formula & symmetry & case & method & result \\
\hline
In4NAs3 & Cm, #8 & - & DFT (r2SCAN) & unit cell dimension a 13.67 Å; length of lattice vector b 4.116 Å; unit-cell edge length c 7.149 Å; density 5.864 g/cc; ⟨dNN⟩ 2.406 Å; lattice parameter β (conventional cell) 100.6 ° \\
InGa3P4 & Pm, #6 & at 1.5 GPa & WC & average volume per atom 21.4 Å^3/atom \\